According to r²SCAN, orthorhombic Cu4Y3 (Cmcm, No. 63) has a formation enthalpy of -0.2 eV atom⁻¹.
According to r2SCAN+rVV10, NbCo2CdP3 (P4/nmm) (remark: the magnetic order is undecided) has a magnetization M of 0.1 μB per atom.
At the r²SCAN level, tetragonal Ti2Fe3N3 (I4/mmm, No. 139) shows a magnetization M of 1.0 μB per atom.
At the r²SCAN level, rhombohedral Cr3KCs2H12 (R-3m, No. 166) shows a cell volume per atom of 13 Å³ per atom.
At the PBEsol level, Nb2FeC (R-3m) shows a magnetization M of 0.0 μB per atom.
At the r2SCAN+U+rVV10 level, trigonal PtMn2O6 (P-31m, No. 162) shows a bulk elastic modulus of 78 GPa.
According to r²SCAN, monoclinic WFeBa3N5 (P2_1, No. 4) has a D_calc of 6.39 g/cm^3, a ΔE vs. competing phases of 18 meV/atom and an atomization energy per atom of 5.19 eV atom⁻¹.
According to r²SCAN, triclinic TiRhCu2O6 (P-1, No. 2) has a D_calc of 5.95 g/cm^3, a ΔE vs. competing phases of 50 meV/atom, an atomization energy per atom of 5.04 eV atom⁻¹ and a DOS at EF of 0.17 per eV per atom.